DFT results

| Formula | Space group | Case | observed | Functional | Remark | Result |
|---|---|---|---|---|---|---|
| MnFe₂F₈ | I4̄2m | - | - | LDA+U | not the ground state | largest spin moment on one atom 4.701 μB |
| Y2CN2O2 | P-3m1 | (11-20) surface, 9.2 Å film | - | HSE | - | electron affinity 1.22 eV |
| Fe₃PtPd₂ | Pmmm | - | - | PBEsol+DMFT | - | largest lasting moment of a d shell in the paramagnet 2.748 μB; largest instantaneous moment of a d shell 2.906 μB |
| chalcopyrite-type CuPN₂ | - | Ru on the Cu site, 25% Ru | - | LAK | - | net spin moment of the cell 1 μB; largest spin moment on one atom 0.815 μB |
| MnNi3 | P63/mmc | (0001) surface, 4.0 Å film | - | r²SCAN | - | net magnetic moment 1.51 μB per atom |
| La₂Cu₂O₅ | Pbam | B on the Cu site, 1 in 8 | - | r²SCAN | - | density of states within about 0.4 eV of the Fermi level 0.169 states/eV per atom |
| Y₂FeGa₆ | Fm3̄m | (111) facet, 9.9 Å film | - | HSE | - | work function 4.32 eV |
| Zn6S5Se | P31m | neutral S vacancy (site 1 of 2), 36-atom cell | - | r²SCAN | - | mean outward shift of the defect site's first shell of neighbours -0.221 Å; largest shift of a host atom 0.547 Å |
| BaS₃ | Aea2 | - | BaS3 (P-421m): density = 3.94 g/cm³ | HSE | - | density 3.365 g/cm³; mean distance to the nearest neighbour 2.327 Å; lattice constant b 8.552 Å; lattice constant c 7.611 Å; mean distance from S to its nearest neighbour 2.058 Å |
| L12 FePd₃ | - | - | saturation moment per atom = 1 μB (Cu3Au type, approximate value) | GGA-PBEsol | - | net magnetic moment 1.08 μB per atom |
| CsNaCd₂Sb₂ | P3̄m1 | - | - | r²SCAN | - | lattice constant a 4.878 Å; lattice constant c 9.572 Å; density 5.256 g/cm³; mean distance to the nearest neighbour 3.102 Å; shortest distance between two atoms 2.873 Å |
| Hf₆In₂N | Fm3̄m | - | - | PET-OMat-S (machine-learned potential) | - | longitudinal speed of sound in a polycrystal 3.781 km/s; transverse speed of sound in a polycrystal 1.778 km/s; elastic Debye temperature 220.8 K |
| TaVPd₁₀ | C2/m | - | - | BEEF-vdW | - | volume 15.6 Å³ per atom |
| MgZn₅S₅Se | Pm | neutral S vacancy (site 5 of 5), 24-atom cell, from the pure elements | - | HSE | - | formation energy 4.03 eV |
| cubic CaZrF₆ | Fm3̄m | (001) facet, 4.3 Å film | - | r²SCAN | - | surface energy 0.40 J/m² |
| NiHfP₂ | P4/nmm | neutral native P interstitial, 32-atom cell | - | PBEsol+DMFT | - | largest lasting moment of a d shell in the paramagnet 0.030 μB; largest instantaneous moment of a d shell 0.960 μB |
| Ti2Mo6Al | C2/m | (001) surface, 9.6 Å film | - | GGA-PBEsol | - | work function 3.68 eV |
| Ag₅PdAl | P1 | - | - | SevenNet-0 (machine-learned potential) | - | transverse speed of sound in a polycrystal 1.407 km/s; elastic Debye temperature 184.3 K |
| YZr₃ | P6₃/mmc | - | - | r²SCAN | - | density of states within about 0.2 eV of the Fermi level 0.821 states/eV per atom |
| YInGaN₃ | P2₁ | (100) facet, 10.6 Å film | - | r²SCAN | - | ionization potential 5.85 eV |
| Cu₂ZnGeS₂Se₂ | Fmm2 | neutral Ge vacancy, 32-atom cell, from the pure elements | - | SevenNet-l3i5 (machine-learned potential) | - | formation energy 2.62 eV |
| YScO₃ | R3 | neutral O vacancy (site 2 of 2), 30-atom cell, from the pure elements | - | GGA-PBEsol | - | formation energy 6.60 eV |
| Mo₂Ga₂C | P6₃/mmc | vanadium on the Mo site, 25% V | - | PBEsol+DMFT | - | largest lasting moment of a d shell in the paramagnet 0.228 μB; largest instantaneous moment of a d shell 1.806 μB |
| Rb₂Co₂NiS₄ | Fmmm | (110) facet, 7.3 Å film | - | HSE | - | electron affinity 3.09 eV |
| Zr₅In | Cmmm | (100) facet, 8.8 Å film | - | GGA-PBEsol | - | density of states within about 0.2 eV of the Fermi level 1.416 states/eV per atom |
| Ca3PdAl3Ge2 | P31m | - | - | SG4 | - | density of states within about 0.4 eV of the Fermi level 0.376 states/eV per atom |
| MnRh2Al | Fm-3m | (110) surface, 6.3 Å film | - | LDA | - | density of states within about 0.2 eV of the Fermi level 0.814 states/eV per atom; largest spin moment on one atom 3.983 μB |
| D03 Fe₃Ga | - | Ca on the Fe site (next to 4 Fe and 4 Ga), 1 in 24 | - | GGA-PBEsol | - | density of states within about 0.4 eV of the Fermi level 0.948 states/eV per atom; spin polarisation near the Fermi level -30.59 %; largest spin moment on one atom 2.418 μB |
| GaAlPSb | P3m1 | neutral antisite Al on the Ga sublattice (site 3 of 3), 48-atom cell | - | GGA-PBEsol | - | computed gap between filled and empty levels 0.000 eV |
| ZrCoNiIn | F4̄3m | - | - | LDA | doubtful | volume 14.5 Å³ per atom |
| FeCoPd₄ | P4/mmm | (110) facet, 7.6 Å film | - | GGA-PBEsol | - | computed band gap 0.00 eV |
| NiCuAl | Cmcm | (010) facet, 11.7 Å film | - | N12 | doubtful | density of states within about 0.2 eV of the Fermi level 0.487 states/eV per atom |